Simulation summary

Task: estimate the HSE06@PBE result for Sn3SiO8 (P2/m).
Answer: calculated band gap 3.3 eV

Q: What does DFT-LDA give for CoAuSe4 (P21/c) (+2% biaxial strain in the (001) plane)?
A: The calculated band gap is 0.0 eV.

Task: estimate the DFT-LDA result for Cu$_2$STe (No. 8) (using the Mn$_2$STe cell parameters).
Answer: calculated band gap 0.0 eV

Task: estimate the DFT (PBE) result for Tc$_2$N$_3$F$_3$ (No. 5).
Answer: calculated band gap 0.0 eV

Q: What does DFT-LDA give for Al$_3$B$_5$N$_8$ (No. 5)?
A: The calculated band gap is 2.9 eV.

Task: estimate the DFT (PBE) result for a 2D sheet of CrGeTe$_3$.
Answer: calculated band gap 0.2 eV

Q: What does DFT-LDA give for Ni$_2$GeSi (No. 11) ((100) plane strained biaxially by +1.6%)?
A: The calculated band gap is 0.0 eV.

Task: estimate the HSEsol result for CuAu-ordered GaAlAs$_2$ (No. 115).
Answer: calculated band gap 1.9 eV

Task: estimate the revPBE result for InAgO (No. 67) (at 15 gigapascals).
Answer: calculated band gap 0.0 eV

Q: What does PBE+D3(BJ) give for Al2GaP2As (P3m1)?
A: The calculated band gap is 1.2 eV.

Q: What does HSE06@PBE give for LiNbO$_3$ (No. 12)?
A: The calculated band gap is 5.6 eV.
Measurements on LiNbO3 (R3c) find an optical gap of 3.9 eV (single crystal, 298 K, approximate, absorption edge near 320 nm, undoped, unreduced).

Task: estimate the DFT (PBEsol) result for RbCeOSe (No. 25).
Answer: calculated band gap 0.0 eV

Q: What does PBE+D3(BJ) give for Li$_2$GeS$_3$ (No. 9)?
A: The calculated band gap is 2.4 eV.

Task: estimate the PBE+D3 result for Mg$_2$CdZnO$_4$ (No. 8).
Answer: calculated band gap 0.8 eV

Q: What does PBE+D3(BJ) give for CdHgI$_4$ (No. 115) ((001) plane strained biaxially by -1.5%)?
A: The calculated band gap is 1.5 eV.

Task: estimate the HSE06 hybrid DFT result for a 2D sheet of W$_2$S$_3$Se (biaxially strained in plane by +1%).
Answer: calculated band gap 2.1 eV

Q: What does DFT (PBEsol) give for CSiO4 (P-6m2)?
A: The calculated band gap is 5.6 eV.

Q: What does GW (G0W0 from PBE) give for MgBe3O4 (P3m1)?
A: The calculated band gap is 7.2 eV.

Task: estimate the DFT (PBEsol) result for CsVBr$_3$ (No. 194) (antiferromagnetic order between adjacent (0001) planes).
Answer: calculated band gap 1.3 eV

Task: estimate the DFT (PBE) result for chalcopyrite MgSiN$_2$ (No. 122) (under uniaxial strain of +3% in the [110] direction).
Answer: calculated band gap 3.6 eV
As measured, unstrained MgSiN2 (Pna21) has a band gap of 5.6 eV (X-ray emission and absorption).

Q: What does DFT-LDA give for BaTaTe$_3$ (No. 194)?
A: The calculated band gap is 0.0 eV.

Q: What does vdW-DF-C09 give for ScAlO$_3$ (No. 161)?
A: The calculated band gap is 4.7 eV.

Q: What does HSE06 hybrid DFT give for Au$_2$BiScO$_4$ (No. 164) ((0001) plane strained biaxially by -1.5%)?
A: The calculated band gap is 2.3 eV.

Q: What does HSE06@PBE give for Sr$_2$ZrPbO$_6$ (No. 87)?
A: The calculated band gap is 4.1 eV.

Task: estimate the PBE+D3(BJ) result for ReTa3S8 (P-6m2, no. 187) (at a pressure of 1.5 GPa).
Answer: calculated band gap 0.0 eV

Q: What does HSE06 hybrid DFT give for ScAlN$_2$ (No. 123) ((100) plane strained biaxially by -1.2%)?
A: The calculated band gap is 1.7 eV.

Task: estimate the HSE06 hybrid DFT result for HfS$_2$ (No. 164) (using the HfSe$_2$ cell parameters).
Answer: calculated band gap 2.1 eV
Experiment gives HfS2 (P-3m1) a band gap of 1.96 eV (n-type).

Task: estimate the GFN1-xTB (tight binding) result for TiO2 (P3121) (-1% uniaxial strain along [0001]).
Answer: calculated band gap 3.1 eV
In experiments on unstrained TiO2 (phase not stated), the band gap is 3.05 eV (above 800 K).

Task: estimate the DFT-LDA result for a sheet of TiMoSe4 (on the lattice of WMoSe4).
Answer: calculated band gap 0.0 eV

Task: estimate the RPBE result for a 2D sheet of MgPb$_2$O$_3$ (using the MgSn$_2$O$_3$ cell parameters).
Answer: calculated band gap 2.8 eV

Task: estimate the HSE06@PBE result for CdI2-type MgI$_2$ (shear strain of +1.12% between the [1$\bar{1}$00] and [11$\bar{2}$0] directions).
Answer: calculated band gap 4.4 eV

Task: estimate the GW (G0W0 from PBE) result for zinc-blende SiC.
Answer: calculated band gap 2.1 eV
Experiment gives SiC (F-43m) a band gap of 2.2 eV (3C, bulk).